Computed values

According to HSE06+D3(BJ), a (110)-oriented ordered Rb₀.₅K₀.₅Br₀.₅I₀.₅ surface [P4/mmm, No. 123] (film 13.8 angstroms in thickness) has an IP of 6.52 eV.

According to GGA-PBEsol, the (10-10) surface of ZrCu2Ga [P63/mmc] (10.8 Å film) has a surface energy σ of 2.29 J/m^2.

According to r2SCAN meta-GGA, a cobalt substitutional on chromium in CrMnPd₆ [P4/mmm, No. 123] (site fraction 1/4) has a substitution energy of 0.42 eV.

At the HSE06 hybrid DFT level, the (010) surface of ZnTe [Pmmn] (13.2 Å film) shows an IP of 5.56 eV. Measurements on ZnTe (F-43m) find an ionisation energy of 5.79 eV.

According to PET-OMat-S (machine-learned potential), Ir4Rh4Ni [I4/mmm] has a volume per atom of 13.9 Å³ per atom.

At the r2SCAN+SOC level, Sr₂IrZn [R3m, No. 160] (remark: doubtful: it includes the strain energy of another functional's geometry) shows a formation enthalpy of -0.33 eV per atom.

At the GGA-PBEsol level, a (100)-oriented Sr₂ZnNAs surface [P2₁/m, No. 11] (film 13.0 angstroms in thickness) shows an E_vac − E_CBM of 1.76 eV.

At the PBEsol+SOC level, Mg2PbMnO6 [R3] shows a max. atomic spin moment ms of 2.682 μB and a highest atom-resolved orbital moment mL in absolute value of 0.027 μB.

At the HISS level, ZrOsFeSn [P-43m, No. 215] shows a volume per atom of 15.7 Å³ per atom.

According to r2SCAN+SOC, ScIn₂S₄ [Imma, No. 74] has a density of states within about 0.4 eV of the Fermi energy of 0.403 states/eV per atom.

At the HSE06 hybrid DFT level, the neutral platinum vacancy in Nb₆PtGe [Pm-3, No. 200] (32-atom supercell, referenced to the pure elements) (remark: doubtful: it includes the strain energy of another functional's geometry) shows a formation enthalpy of 4.88 eV.

At the r2SCAN meta-GGA level, a (010)-oriented Y₆AuSe₅ surface [C2/m, No. 12] (film 12.1 angstroms in thickness) shows a work function of 2.68 eV.

According to r2SCAN+rVV10, the (110) surface of Sc5Co4Pd [P4/mmm] (6.5 Å film) has a work function of 4.01 eV.

At the r2SCAN meta-GGA level, a (110)-oriented CoPt₂Ni surface [P4/mmm, No. 123] (film 5.7 angstroms in thickness) shows a density of states within about 0.2 eV of the Fermi energy of 0.897 states/eV per atom, a spin polarization around the Fermi energy of -64.01 % and a max. atomic spin moment ms of 2.278 μB.

According to GGA-PBEsol, a nickel substitutional on manganese in Cu₂InMnSe₄ [I-42m, No. 121] (site fraction 1/4) has a density of states within about 0.4 eV of the Fermi energy of 0.435 states/eV per atom, a spin polarization around the Fermi energy of 29.20 %, a M_tot per cell of 12.88 μB and a max. atomic spin moment ms of 3.837 μB.

At the GGA-PBEsol level, a neutral palladium antisite on the nickel site in Pd₃Ni [P4/mmm, No. 123] (periodic cell with 32 atoms) shows a density of states within about 0.4 eV of the Fermi energy of 1.467 states/eV per atom, a spin polarization around the Fermi energy of -35.01 %, a M_tot per cell of 13.38 μB and a max. atomic spin moment ms of 0.923 μB.

At the PET-OMAD-S (machine-learned potential) level, an aluminum substitutional on zinc (site 2 of 3) in Ca₆Zn₅Ga [C2/m, No. 12] (site fraction 1/15) shows a substitution energy of 0.04 eV.

According to HSE06+D3, a nanosheet of LaHCl₂ [R3m, No. 160] (2L) has an E_vac − E_CBM of 2.53 eV.

According to r2SCAN meta-GGA, an ytterbium substitutional on barium in cubic perovskite BaNbO₃ [Pm-3m, No. 221] (site fraction 1/8) (remark: doubtful) has a density of states within about 0.4 eV of the Fermi energy of 0.400 states/eV per atom.

According to DFT-LDA, the neutral carbon interstitial in ScNi₆P₄ [P-6m2, No. 187] (periodic cell with 33 atoms) has a density of states within about 0.4 eV of the Fermi energy of 0.466 states/eV per atom.

At the r2SCAN0 level, Bi₃SbSe₂Te₄ [Pm, No. 6] shows a calculated VBM–CBM gap of 1.24 eV.

According to r2SCAN+D3(BJ), a (010)-oriented ordered Mg₀.₅Zn₀.₅Se₀.₇₅Te₀.₂₅ surface [Cm, No. 8] (film 6.3 angstroms in thickness) has an E_vac − E_CBM of 3.20 eV.

According to MS0, ScZrFeSiGe [Cm, No. 8] has a density of states within about 0.4 eV of the Fermi energy of 0.608 states/eV per atom.

According to DFT-LDA, a tin substitutional on indium in ordered In₀.₂Al₀.₈P₀.₆Sb₀.₄ [R3m, No. 160] (site fraction 1/4) has a calculated energy gap between occupied and unoccupied states of 0.000 eV.